Computed values

Crystal & Symmetry & Theory & DOS near E_F (about ±0.4 eV) [states/eV per atom] \\
\hline
delta-WN & P-6m2 & HISS & 0.416 \\